Computed values

| formula | system | functional | remark | absolute IR intensity A per cell (E-field perpendicular to the surface) [km/mol] |
|---|---|---|---|---|
| amorphous SiO2 with 4.1 OH per nm² | band of the scissor of CH2 bonded to C and Si (one mode per cell) at the reacting site before the step O-H* + O-Si(nPr)Cl2* → (O)2Si(nPr)Cl* + HCl (earlier: Si(nPr)Cl3 binds at O-H and loses Cl as HCl), 1.5 nm² cell | DFT (PBEsol) | not checked against measurements; one small patch, and a learned potential made the glass | 0.1 |